First-principles data

Compound & Case & Theory & Remark & Desorption energy of the gaseous product [eV] \\
\hline
α-cristobalite SiO2(101) with 4.9 single silanols per nm² & etch step (*O)3SiF + HF(g) + iPrOH(g) → (*O)2SiF2 + *OH + CH3(CH(CH3)(OH))(g) (HF breaking the Si-O back bond, with iPrOH as the proton's relay), 1.63 nm² cell & RPBE//r2SCAN+rVV10 & not checked against measurements; a better way to the gas may need less & 0.06 \\
Si(100)-(2×1), with one Cl on each dimer atom & etch step (*Si)SiCl3 + Cl(g) → *Si• + SiCl4(g) (Cl• breaking the last Si-Si back bond; once the site has reacted with 2 Cl2; Ge in place of one of the site's Si neighbours), 1.18 nm² cell & rev-vdW-DF2//r2SCAN+rVV10 & not checked against measurements; includes the strain of a crowded layer & 0.31 \\
Si0.5Ge0.5(100)-2×1 with one H saturating the dangling bond of each dimer atom & etch step (*Ge)2(*SiH)GeH + Br(g) → (*Ge)2(*SiH)Ge• + HBr(g) (Br• taking H), periodic slab with a lateral area of 1.22 nm² & r2SCAN+rVV10 & not checked against measurements; one random arrangement of the alloy & 0.28 \\